DFT results

crystal & space group & case & functional & result \\
\hline
tetragonal LiMgAu₈Zn₂Ga₄ & #139 & in the LiMgRh₈Zn₂Ga₄ lattice & r2SCAN meta-GGA & average nearest-neighbor distance 2.559 Å; ⟨dNN⟩ (Au site, 14-fold coordination) 2.764 Å \\
hexagonal Cu₂Ge₃ & #194 & in the Au₂Ge₃ lattice & DFT (PBEsol) & average nearest-neighbor distance 2.649 Å; ⟨dNN⟩ (Cu site, 8-fold coordination) 2.696 Å \\
orthorhombic CrMn₂Ir₃ & #38 & in the CrIr₃Ru₂ lattice & r2SCAN meta-GGA & average nearest-neighbor distance 2.603 Å; ⟨dNN⟩ (Mn site, 12-fold coordination) 2.692 Å \\
monoclinic Nb₂BiN₆ & #12 & in the Nb₂BiO₆ lattice & r2SCAN meta-GGA & average nearest-neighbor distance 2.033 Å; mean first-shell distance ⟨R⟩ for the N site 2.056 Å \\
triclinic Rb₂Hg₃Ti₂S₈ & #2 & in the Rb₂Hg₃Sn₂S₈ lattice & r2SCAN meta-GGA & average nearest-neighbor distance 2.471 Å; ⟨dNN⟩ (Ti site, 4-fold coordination) 2.281 Å \\
tetragonal CoNiCuAl & #99 & in the RuNiCuAl lattice & DFT (PBEsol) & average nearest-neighbor distance 2.495 Å; ⟨dNN⟩ (Co site, 14-fold coordination) 2.681 Å \\
tetragonal Au₂ZnSnS₄ & #121 & in the Ag₂ZnSnS₄ lattice & r2SCAN meta-GGA & average nearest-neighbor distance 2.417 Å; ⟨dNN⟩ (Au site, 4-fold coordination) 2.522 Å \\
monoclinic nickel(II) metaborate & #15 & ↑↓↑↓ spin order & DFT (PBEsol) & average nearest-neighbor distance 1.546 Å \\
rhombohedral PbGeS₂O₈ & #166 & in the BaGeS₂O₈ lattice & HSE06 hybrid DFT & average nearest-neighbor distance 1.658 Å; ⟨dNN⟩ (Pb site, 14-fold coordination) 3.032 Å \\
tetragonal CeAu₂Ga₂ & #139 & in the CeAu₂Si₂ lattice & DFT (PBEsol) & average nearest-neighbor distance 2.593 Å; ⟨dNN⟩ (Ga site, 5-fold coordination) 2.493 Å \\
SrSbVO5 & P-1 & -3% biaxial strain in the (100) plane, other dimensions held & HSE06 hybrid DFT & average nearest-neighbor distance 1.871 Å; distance from vanadium to the closest atom in its first coordination shell 1.655 Å; largest V–ligand distance in the first coordination shell 1.741 Å \\
monoclinic ordered BiSbSe₀.₅Te₂.₅ & #8 & +1.5% shear deformation between [100] and [010] & r2SCAN+D3(BJ) & average nearest-neighbor distance 3.015 Å; distance from tellurium to the closest atom in its first coordination shell 2.983 Å; largest Te–ligand distance in the first coordination shell 3.234 Å \\
hexagonal iron monosulfide & #194 & in the VS lattice & r2SCAN meta-GGA & average nearest-neighbor distance 2.379 Å; ⟨dNN⟩ (Fe site, 6-fold coordination) 2.379 Å \\
trigonal WHfS₂Te₂ & #164 & in the WMoS₂Te₂ lattice & r2SCAN+D3(BJ) & average nearest-neighbor distance 2.660 Å; ⟨dNN⟩ (Hf site, 6-fold coordination) 2.881 Å \\
rhombohedral ordered Cd₀.₂Zn₀.₈Se₀.₈Te₀.₂ & #160 & biaxially strained by +2% in the (0001) plane, cell otherwise fixed & HSE06 hybrid DFT & average nearest-neighbor distance 2.532 Å; distance from selenium to the closest atom in its first coordination shell 2.483 Å; largest Se–ligand distance in the first coordination shell 2.657 Å \\
orthorhombic RePd₅ & #65 & biaxially strained by +2.4% in the (001) plane, cell otherwise fixed & r2SCAN meta-GGA & average nearest-neighbor distance 2.719 Å; distance from palladium to the closest atom in its first coordination shell 2.705 Å; largest Pd–ligand distance in the first coordination shell 2.982 Å \\
Cd3SnS2Se2 & Pmm2 & on the lattice of Pb3SnS2Se2 & r2SCAN meta-GGA & average nearest-neighbor distance 2.683 Å; ⟨dNN⟩ (Cd site, 6-fold coordination) 3.050 Å \\
orthorhombic NbW₃S₄Se₄ & #44 & +3% strain along the [001] axis, no transverse cell relaxation & r2SCAN+D3(BJ) & average nearest-neighbor distance 2.466 Å; distance from niobium to the closest atom in its first coordination shell 2.467 Å; largest Nb–ligand distance in the first coordination shell 2.569 Å \\
SnMoS₄ & - & two-dimensional crystal, +1.6% equibiaxial in-plane strain & r2SCAN meta-GGA & average nearest-neighbor distance 2.446 Å; thickness between the outermost atoms 3.148 Å; distance from tin to the closest atom in its first coordination shell 2.605 Å; largest Sn–ligand distance in the first coordination shell 2.767 Å \\
monoclinic chromium(III) vanadate & #12 & in the NiVO₄ lattice & r2SCAN meta-GGA & average nearest-neighbor distance 1.771 Å; ⟨dNN⟩ (Cr site, 6-fold coordination) 1.923 Å \\
post-perovskite iron sesquioxide & - & biaxially strained by +2.4% in the (010) plane, cell otherwise fixed & r2SCAN meta-GGA & average nearest-neighbor distance 2.015 Å; distance from oxygen to the closest atom in its first coordination shell 2.003 Å; largest O–ligand distance in the first coordination shell 2.093 Å \\
hexagonal LaAuPb & #186 & +2.25% shear deformation between [11̄00] and [0001] & r2SCAN meta-GGA & average nearest-neighbor distance 2.985 Å; distance from gold to the closest atom in its first coordination shell 2.899 Å; largest Au–ligand distance in the first coordination shell 3.215 Å \\
tetragonal IrPd & #141 & in the IrNi lattice & r2SCAN meta-GGA & average nearest-neighbor distance 2.569 Å; ⟨dNN⟩ (Pd site, 12-fold coordination) 2.596 Å \\
monoclinic InGaAl₄Se₆ & #8 & +3.38% shear deformation between [010] and [001] & HSE06+D3 & average nearest-neighbor distance 2.447 Å; distance from gallium to the closest atom in its first coordination shell 2.489 Å; largest Ga–ligand distance in the first coordination shell 2.507 Å \\